HSE06 gives the point defect N_{O} (5-fold site) in Ca6TiO8 (Fm-3m) (N doping level: 6.25%) a net spin moment of the cell of 1 μB.